{"formula": "nickel digermanide (NiGe2)", "sg": "No. 140", "xc": "r2SCAN", "energy of formation [eV per atom]": 0.01}
{"formula": "BaMg3O4 (barium magnesium oxide)", "sg": "No. 221", "xc": "TDDFT on the F centre (PBE0, in an embedded cluster)", "mean energy of the F centre's absorption band by TDDFT [eV]": 2.37, "photon energy of the lowest part of the F centre's band by TDDFT [eV]": 2.37, "splitting of the F centre's band by TDDFT [eV]": 0.00}
{"formula": "ScZrTe4", "sg": "P2/m", "xc": "r2SCAN+D4", "density [g/cm³]": 5.79, "energy above competing phases [meV/atom]": 62, "states at Fermi level [per eV per atom]": 0.35}
{"formula": "La4Cu3Si (lanthanum copper silicide)", "sg": "No. 6", "case": "(102) slab", "xc": "r2SCAN", "surface energy [J/m²]": 0.93}